Calculated properties

compound & space group & method & remark & result \\
\hline
Heusler Co2TiAl & Fm-3m & r2SCAN+DMFT at 600 K with a fixed double counting, paramagnetic, with an assumed rate for phonons & with mostly assumed scattering & DMFT resistivity at 600 K 82 micro-ohm cm \\
orthorhombic Ga$_5$MnV & Cmmm & r2SCAN+DMFT at 600 K with a fixed double counting, paramagnetic, with an assumed rate for phonons & - & DMFT resistivity at 600 K 184 micro-ohm cm; paramagnetic DMFT Seebeck coefficient at 600 K 0.0 μV/K \\